Computed values

α-cristobalite SiO<sub>2</sub>(101) surface with 4.9 single silanol groups per nm², band of the O-H stretch of OH bonded to Si (2 modes per cell) at the reacting site before the step Hf-O-H* + ZrCl4 → Hf-O-ZrCl3* + HCl (earlier: HfCl4 binds at O-H and loses Cl as HCl, then H2O replaces the grafted group's Cl with OH, releasing HCl (three times)), supercell cross-section 1.6 nm² / r2SCAN+rVV10 (remark: not checked against measurements) / IR intensity per cell with the field normal to the surface: 8.9 km/mol
AlN(10-10), with one NH2 on each top Al and one H on each top N, band of the antisymmetric N-H stretch of weakly hydrogen-bonded NH2 bonded to Al (6 modes per cell) at the reacting site before the step N-H* + HfCl4 → N-HfCl3* + HCl, 0.9 nm² cell / r2SCAN+rVV10 (remark: not checked against measurements) / IR intensity per cell with the field normal to the surface: 2.0 km/mol
Si (001) (2×1 phase, H-capped elsewhere), band of the bend of GeH bonded to Ge and two Si (2 modes per cell) at the reacting site after the step GeH4(g) → GeH3* + H* (at the two atoms of one dimer (bare Ge and bare Ge)), supercell cross-section 2.4 nm² / r2SCAN+rVV10 (remark: not checked against measurements; this method's intensities are noisy on Si and Ge, and weak ones by twofold or more; the product may have lower forms) / IR intensity per cell with the field normal to the surface: 0.4 km/mol
Ge(110) slab with H atoms on the remaining surface sites, band of the bend of GeH bonded to three Ge (2 modes per cell) at the reacting site before the step SiH3CH3(g) → SiH2CH3* + H* (at two bonded surface atoms (bare Ge and bare Ge)), supercell cross-section 1.4 nm² / DFT (PBEsol) (remark: not checked against measurements) / IR intensity per cell with the field normal to the surface: 1.2 km/mol